Computed values

Compound  Case  Method  Remark  Ga 2p binding energy relative to the average for gallium in the defect-free film [eV]
a-InGaO (In:Ga = 1:2)  Ga atom (with a share of the trapped electrons; neighbours O at 1.84, 1.89 and 1.94 Å; nearest metal In at 2.55 Å; 1.39 Å from the defect) at an O vacancy (charge 0; the missing O was bonded to 2 In and 1 Ga; nearest metals Ga at 1.4 Å, In at 2.1 Å, In at 2.5 Å, Ga at 2.9 Å and Ga at 3.3 Å)  r2SCAN ΔSCF  not checked against measurements; a learned potential made the glass  -0.47